Within DD-r2SCAN, a B dopant on a Ga site complexed with a Ga vacancy defect in Ga1 N1 (total magnetic moment 1 μB for q = -2 and 0 μB for q = -3) (remark: such barriers missed their lab check, and real ones can be far lower) is found to have a classical barrier for electron capture at charge state -2 (configuration-coordinate diagram) of 0.04 eV, an electron capture barrier from Marcus theory (initial charge state -2) of 0.05 eV and a nonradiative hole capture barrier in the Marcus approximation, charge state -3 before capture of 1.16 eV.
Within HSE06, a C dopant on an O site in alpha-quartz SiO2 (spin magnetic moments of 1 and 2 μB in charge states +1 and 0, respectively, metastable in charge state +1) (remark: one charge is never the lowest (negative U); such barriers missed their lab check, and real ones can be far lower) is found to have a classical h⁺ capture barrier (CCD curve crossing, q_initial = 0) of 0.03 eV and a nonradiative hole capture barrier in the Marcus approximation, charge state 0 before capture of 0.01 eV.
Within DD-r2SCAN, a Br dopant on an O site in α-Al2O3 (space group R-3c, #167) (total magnetic moment 1 μB for q = 0 and 0 μB for q = -1) (remark: one charge is never the lowest (negative U); such barriers missed their lab check, and real ones can be far lower) is found to have a classical barrier for electron capture at charge state 0 (configuration-coordinate diagram) of 0.01 eV and an electron capture barrier from Marcus theory (initial charge state 0) of 0.01 eV.
Within HSE06, a Ga dopant on a Si site complexed with a Si vacancy defect in zinc blende Si0.5Ge0.5 (chemically ordered alloy, total spin moment of 1 μ_B in the -2 charge state and 0 μ_B in the -3 charge state) (remark: the same atoms are lower as another defect; the pair isn't bound at some charges; such barriers missed their lab check, and real ones can be far lower) is found to have a classical barrier for electron capture at charge state -2 (configuration-coordinate diagram) of 0.01 eV, an electron capture barrier from Marcus theory (initial charge state -2) of 0.01 eV and a nonradiative hole capture barrier in the Marcus approximation, charge state -3 before capture of 1.41 eV.
Au at an interstitial site in 4H-SiC (space group P63mc, #186) (spin magnetic moments of 0 and 1 μB in charge states +1 and 0, respectively, metastable in charge state +1) was studied in r2SCAN (remark: one charge is never the lowest (negative U); from an extrapolated curve; such barriers missed their lab check, and real ones can be far lower), where its classical barrier for electron capture at charge state +1 (configuration-coordinate diagram) equals 0.08 eV.
A Rh dopant on a Hf site in monoclinic HfO2 (space group P21/c, #14) (total magnetic moment 0 μB for q = -1 and 1 μB for q = -2) was studied in HSE06 (remark: the carrier changes its orbital on the way; from an extrapolated curve; such barriers missed their lab check, and real ones can be far lower), where its classical barrier for electron capture at charge state -1 (configuration-coordinate diagram) equals 0.01 eV.
Si on N's site in beta-Si3N4 (space group P63/m) (on the N site with 3 Si neighbours at a mean 1.73 Å, net spin 1 μB at charge 0 and 0 μB at charge -1, in a metastable form at charge -1) was studied in DD-r2SCAN (remark: one charge is never the lowest (negative U); such barriers missed their lab check, and real ones can be far lower), where its classical barrier for electron capture at charge state 0 (configuration-coordinate diagram) equals 0.64 eV and its electron capture barrier from Marcus theory (initial charge state 0) equals 0.63 eV.
A Ni dopant on an Al site in Al1 N1 (total magnetic moment 3 μB for q = 0 and 2 μB for q = -1) was studied in HSE06 (remark: such barriers missed their lab check, and real ones can be far lower), where its classical h⁺ capture barrier (CCD curve crossing, q_initial = -1) equals 1.04 eV and its nonradiative hole capture barrier in the Marcus approximation, charge state -1 before capture equals 0.88 eV.